| compound | symmetry | system | functional | remark | result |
|---|---|---|---|---|---|
| Pd10CdIn | C2/m | - | LDA | doubtful | density of states N(E) averaged over approximately EF ± 0.4 eV 0.968 states/eV per atom |
| Pd8Zr | #139 | - | PBEsol | - | density of states N(E) averaged over approximately EF ± 0.4 eV 0.893 states/eV per atom; arithmetic mean of the Voigt and Reuss shear moduli 67.89 GPa; Hill-averaged Young's modulus 182.8 GPa; elastic modulus C11 313.2 GPa; elastic modulus C12 110.8 GPa; elastic modulus C13 171.4 GPa |
| In3ZrHf2Mg6 | #12 | at 2 GPa | PBEsol | - | density of states N(E) averaged over approximately EF ± 0.4 eV 0.438 states/eV per atom |
| WMoNb2V2P6 | #146 | - | optB86b-vdW | - | density of states N(E) averaged over approximately EF ± 0.4 eV 0.468 states/eV per atom |